Computed values

* Cs2Li4AsSb [Pmm2]: DFT-PBEsol E_form -0.57 eV/atom